First-principles data

Calculations on the band of the bend of OH bonded to two Al and Hf (the lower in wavenumber of 2 such; 2 modes per cell) at the reacting site before the step O-HfCl3* + H2O → O-HfCl2(OH)* + HCl (earlier: HfCl4 binds at O-H and loses Cl as HCl) on hydroxylated α-Al₂O₃(0001) surface with 15.3 bridging OH groups per nm² (cell area 1.4 nm²) with PBEsol (remark: not checked against measurements; less sure, as it couples to atoms that were held) yield a per-cell infrared absorption intensity for light polarized normal to the surface of 2.3 km/mol.
With r²SCAN+rVV10, we obtain for Al,Sc-codoped polar orthorhombic (Pca2_1) HfO₂ with Al on 6.25% and Sc on 6.25% of the cation sites and compensating vacancies on 3.12% of the O sites (stress-free cell, one SQS of composition Hf₂₈Al₂Sc₂O₆₂, uniform +P to -P reversal, polar ↔ spacer layers) (remark: this method missed its lab check; real films switch at far lower fields) an intrinsic coercive field for forward switching, from the steepest slope of the energy path of 11.8 MV/cm and an intrinsic coercive field from max. dE/dP along the path, backward switching of 6.5 MV/cm.
Calculations on the reaction SiF3CH3* → SiF2CH3* + F* on Ru(0001) with r²SCAN+rVV10//rev-vdW-DF2 (remark: the same calculation in rev-vdW-DF2 missed its lab check; DFT didn't follow the whole path) yield a forward activation barrier from the adsorbed reactant of 0.30 eV and an Ea,app (from the gas-phase reactant) of -0.13 eV.
Calculations on N on Si's site in beta-Si3N4 (P63/m) (charge +1) with r2SCAN yield a Bader charge of one N atom 3.4 Å from the defect center of -2.31 e.
With rev-vdW-DF2, we obtain for CHNH adsorbate on RuAl(100), Al-terminated a total net Bader charge summed over the adsorbate atoms of -1.01 e, an adsorbate-induced work function change, one adsorbate per 1.07 nm² of -0.24 eV and an ω_max of the adsorbate (harmonic) of 3318 cm^-1.
Calculations on wurtzite-structure GaN containing 25 at.% zinc and 25 at.% titanium relative to total cations (stress-free, Ga₂₄Zn₁₂Ti₁₂N₄₈ SQS supercell, one configuration) with PBEsol (remark: not checked against measurements) yield a unit-cell edge length a of 3.223 angstrom and a unit-cell edge c of 5.186 angstrom.
With CCSD(T)//PBE0-D3(BJ), we obtain for the gas-phase reaction Zr(OMe)4 → Zr(OMe)3 + OMe (remark: not checked against measurements) a reaction enthalpy for bond cleavage at 298 K of 472.2 kJ/mol.
With HSE06 on r²SCAN geometries, we obtain for an In atom (neighbours O at 2.07, 2.09, 2.11, 2.12 and 2.30 Å; nearest metal Zn at 3.02 Å; 5.78 Å from the defect) at an O vacancy holding one H (charge 0; as H on metal; the missing O was bonded to 1 Ga and 2 Zn; nearest metals Zn at 1.9 Å, Ga at 1.9 Å, Zn at 2.2 Å, Ga at 2.8 Å and Zn at 2.9 Å) in amorphous InGaZnO4 (remark: a learned potential made the glass; the structure isn't a minimum in HSE06; this form is never the stable one in HSE06) a l = 0 component of the spin population in the atom's PAW augmentation sphere of 0.001 electrons, a spin-up minus spin-down p occupancy of the atom's PAW sphere of 0.002 electrons and a d component of the site-projected spin magnetisation (PAW sphere) of 0.002 electrons.
With transition-state theory on r²SCAN+rVV10, we obtain for the reaction SiH3(nBu) → C4H11Si* + H* (by C-H scission; SiH3(nBu) = butylsilane) on bare Cu(111) slab (cell footprint 0.88 nm², gas pressure set to 10 Pa) (remark: this method missed its lab check on sticking probabilities; assumes that the H is carried off; with estimated vibrations) a log10 of the net rate per site in s⁻¹ at 150 °C, for this reaction in the absence of competing ones of -2.3, a log10 of the net rate per site in s⁻¹ at 250 °C, for this reaction in the absence of competing ones of -2.1, a log10 of the net rate per site in s⁻¹ at 350 °C, for this reaction in the absence of competing ones of -1.9 and a log10 of the net rate per site in s⁻¹ at 450 °C, for this reaction in the absence of competing ones of -1.7.
Calculations on gaseous Sn(NH2)⁺ (singlet, cation of: amidotin) with ωB97X-D3(BJ) yield a harmonic wavenumber of normal mode 1 of 6 in order of increasing frequency of 532 cm^-1, a harmonic wavenumber of normal mode 2 of 6 in order of increasing frequency of 589 cm^-1, a harmonic wavenumber of normal mode 3 of 6 in order of increasing frequency of 706 cm^-1, a harmonic wavenumber of normal mode 4 of 6 in order of increasing frequency of 1558 cm^-1, a harmonic wavenumber of normal mode 5 of 6 in order of increasing frequency of 3538 cm^-1 and a harmonic wavenumber of normal mode 6 of 6 in order of increasing frequency of 3630 cm^-1.
Calculations on the reaction CH3CH2I* → CH2CH2I* + H* on Mo(110) precovered with 2.7 CH2CHCH2 per nm² (1.12 nm² cell) with r²SCAN+rVV10//rev-vdW-DF2 (remark: the same calculation in rev-vdW-DF2 missed its lab check on clean surfaces' barriers; the barrier may be too high, as the path starts above the reactants' lowest state; the clean surface's value is doubtful; the saddle is mainly another motion than the bond's breaking; further bonds break past the saddle) yield a TS energy shift, covered minus clean surface, gas-referenced of 0.70 eV.
Calculations on Si–N bond cleavage by aqueous HF₂⁻ in the silicon nitride cluster model Si(NHSiH₃)F₂-NHSiH₃ (associative attack at 1 molar etchant, with 3 more water molecules included explicitly) with LC-ωPBE-D3(BJ)/SMD//B3LYP-D4 (remark: this method missed its lab check) yield a reactant-complex free energy at 25 °C, referenced to the free reactants of 32.3 kJ/mol, a ΔG_TS1 relative to the sum of the isolated reactants (Si–F bond making, T = 25 °C) of 35.4 kJ/mol, a G_rel of the 1st intermediate (adduct, T = 25 °C, referenced to separated reactants) of 2.3 kJ/mol, a Gibbs energy ΔG at 25 °C of transition state 2 (2 hydrogen transfers) referenced to infinitely separated reactants of 19.0 kJ/mol, a Gibbs free energy change from the separated reactants to the second intermediate, an adduct, at 25 °C of 9.0 kJ/mol and a TS3 free energy referenced to the free reactants (Si-F bond making, 25 °C) of 23.8 kJ/mol.